Calculated properties

Crystal; System; Functional; Remark; Solution energy (taking up monoclinic NbON and giving off monoclinic HfO2) [eV per Nb]; Magnitude of the doping-induced change in the vacuum-level step [eV]
slab model of the tetragonal HfO₂ (101) surface (P42/nmc, free-standing, 6 cation layers); indexed on a 3.6 × 3.6 × 5.2 Å cell, bare, doped with 1 Nb for Hf and 1 N for O per 45 Å² cell, dopants in the middle layers; LDA on r2SCAN+rVV10 geometries; "not checked against measurements; the doped film is only metastable"; 0.621; 0.03